Simulation summary

Within r2SCAN meta-GGA, an O atom (bonded to 3 Ga; 3.56 Å from the defect) at interstitial H (charge +1; as a hydroxyl; nearest metals Ga at 2.5 Å, Ga at 2.5 Å, Ga at 2.7 Å, Ga at 2.9 Å and Ga at 3.1 Å) in amorphous Ga2O3 (remark: such values missed their lab check; a learned potential made the glass) is found to have an oxygen-17 quadrupolar coupling C_Q of 4.03 MHz and an asymmetry ηQ of the quadrupole coupling tensor of 0.74.
An O atom (bonded to 3 In and 1 Zn; 3.04 Å from the defect) at an O vacancy holding two H (charge 0; as two H on metals; the missing O was bonded to 3 In and 1 Ga; nearest metals Ga at 1.8 Å, In at 2.3 Å, In at 2.4 Å, In at 2.5 Å and In at 3.6 Å) in amorphous multicomponent oxide with In, Ga and Zn cations in a mole ratio of 10:1:1 was studied in r2SCAN meta-GGA (remark: such values missed their lab check; a learned potential made the glass; includes a lasting rearrangement of the glass), where its oxygen-17 quadrupolar coupling C_Q equals 3.34 MHz and its asymmetry ηQ of the quadrupole coupling tensor equals 0.19.